Computed values

Formula; Space group; System; Theory; Lowest zone-centre optic mode frequency (negative when imaginary) [cm^-1]
InAl2 intermetallic; P-3m1; biaxial ε_∥ = -1%, (0001) plane; GGA-PBEsol; 41.23
PbHgSe2 (lead mercury selenide); P4/mmm; -; PET-OMat-S (machine-learned potential); -94.66